r²SCAN gives CoNi2Si6 (Immm) (spin-orbit: if heavy) a phonon-limited resistivity at 300 K along the best direction in r2SCAN, with any correction for spin-orbit coupling of 5.82 μΩ cm, a ratio of the highest to the lowest resistivity by direction in r2SCAN, with any correction for spin-orbit coupling of 1.02, a phonon-limited resistivity at 77 K by Ziman's formula in r2SCAN, with any correction for spin-orbit coupling of 0.49 μΩ cm, a rise of the phonon-limited resistivity with temperature at 300 K in r2SCAN, with any correction for spin-orbit coupling of 0.427 % per K, a Drude lifetime of the electrons at 300 K in r2SCAN, with any correction for spin-orbit coupling of 29.3 fs and a plasma energy in r2SCAN, with any correction for spin-orbit coupling of 5.32 eV.

r²SCAN gives SrAg2Si2 (I4/mmm) (spin-orbit: if heavy) a phonon-limited resistivity at 300 K along the best direction in r2SCAN, with any correction for spin-orbit coupling of 7.68 μΩ cm, a ratio of the highest to the lowest resistivity by direction in r2SCAN, with any correction for spin-orbit coupling of 1.58, a phonon-limited resistivity at 77 K by Ziman's formula in r2SCAN, with any correction for spin-orbit coupling of 1.43 μΩ cm, a rise of the phonon-limited resistivity with temperature at 300 K in r2SCAN, with any correction for spin-orbit coupling of 0.377 % per K, a Drude lifetime of the electrons at 300 K in r2SCAN, with any correction for spin-orbit coupling of 16.8 fs and a plasma energy in r2SCAN, with any correction for spin-orbit coupling of 5.36 eV.